Simulation summary

Within r²SCAN+rVV10, HfZrON glass (32.7 at.% Hf, 5.8 at.% Zr, 30.8 at.% O and 30.8 at.% N) (remark: a learned potential made the glass) is found to have a gravimetric density of 9.385 g/cm^3, a Young's modulus of 160 GPa, an average coordination number of the cations of 5.91, an average bond length of 2.140 Å and a formation energy per atom (E_form) of -2.68 eV atom⁻¹.

Ge5As2Te3 glass was studied in r²SCAN with HSE06's shift (remark: a learned potential made the glass; this method failed a lab check: Tauc gap, between like materials), where its calculated band gap energy by the Tauc method equals 0.341 eV.

Within DFT (r2SCAN), glassy Zr-B-Mo (40 at.% B and 7 at.% Mo, balance Zr) (remark: a learned potential made the glass) is found to have a gravimetric density of 6.301 g/cm^3, a ⟨CN⟩ of 11.1, an average bond length of 2.780 Å and a formation energy per atom (E_form) of -0.320 eV atom⁻¹.

Se-As-Sb glass (20 at.% As and 6 at.% Sb, balance Se) was studied in DFT (r2SCAN) (remark: a learned potential made the glass), where its zero-frequency dielectric constant equals 10.6.

S-Te-Ge glass (27 at.% Te and 25 at.% Ge, balance S) was studied in r²SCAN+rVV10 (remark: a learned potential made the glass), where its gravimetric density equals 3.653 g/cm^3, its Young's modulus equals 15.4 GPa, its ⟨CN⟩ equals 2.51, its average bond length equals 2.364 Å and its formation energy per atom (E_form) equals -0.158 eV atom⁻¹.

amorphous Si oxynitride with 70% N was studied in r²SCAN+rVV10 (remark: a learned potential made the glass), where its gravimetric density equals 2.945 g/cm^3, its Young's modulus equals 204 GPa, its average coordination number of the cations equals 4.01, its average bond length equals 1.714 Å and its formation energy per atom (E_form) equals -1.54 eV atom⁻¹.

lanthanum zirconium oxide glass (La0.6Zr0.4O1.7) was studied in r²SCAN with HSE06's shift (remark: a learned potential made the glass), where its calculated band gap energy by the Tauc method equals 5.19 eV and its refractive index n at λ = 633 nm equals 2.110.

Within DFT (r2SCAN), W5CoB4 glass (remark: a learned potential made the glass) is found to have a gravimetric density of 14.83 g/cm^3, a ⟨CN⟩ of 11.4, an average bond length of 2.528 Å and a formation energy per atom (E_form) of 0.00782 eV atom⁻¹.

Within DFT (r2SCAN), HfLuON glass (31 at.% Hf, 5.9 at.% Lu, 47.3 at.% O and 15.8 at.% N) (remark: a learned potential made the glass) is found to have a zero-frequency dielectric constant of 22.6.

amorphous Hf75Lu16Al9 oxide was studied in DFT (r2SCAN) (remark: a learned potential made the glass), where its zero-frequency dielectric constant equals 18.6.

glassy Zr-Cu-Al-Ti (28 at.% Cu, 15 at.% Al and 5 at.% Ti, balance Zr) was studied in DFT (r2SCAN) (remark: a learned potential made the glass), where its gravimetric density equals 6.396 g/cm^3, its ⟨CN⟩ equals 12.2, its average bond length equals 2.967 Å and its formation energy per atom (E_form) equals -0.127 eV atom⁻¹.

Within r²SCAN+rVV10, Te-Si-Sb glass (6 at.% Si and 5 at.% Sb, balance Te) (remark: a learned potential made the glass) is found to have a gravimetric density of 5.546 g/cm^3, a Young's modulus of 18.5 GPa, a ⟨CN⟩ of 2.37, an average bond length of 2.790 Å and a formation energy per atom (E_form) of 0.0898 eV atom⁻¹.

glassy Co-P (24 at.% P, balance Co) was studied in DFT (r2SCAN) (remark: a learned potential made the glass), where its gravimetric density equals 7.982 g/cm^3, its ⟨CN⟩ equals 11.8, its average bond length equals 2.474 Å and its formation energy per atom (E_form) equals -0.152 eV atom⁻¹.

Within r²SCAN with HSE06's shift, zinc gallium oxide glass (Zn0.79Ga0.21O1.105) (remark: a learned potential made the glass) is found to have a refractive index n at λ = 633 nm of 2.003.

S-Si-Ge glass (20 at.% Si and 12 at.% Ge, balance S) was studied in r²SCAN+D3 (remark: a learned potential made the glass), where its formation energy per atom (ΔEf) equals -0.471 eV atom⁻¹.

Within r²SCAN with HSE06's shift, Te-As-Se-Si glass (27 at.% As, 25 at.% Se and 8 at.% Si, balance Te) (remark: a learned potential made the glass) is found to have a refractive index n at λ = 1550 nm of 3.528.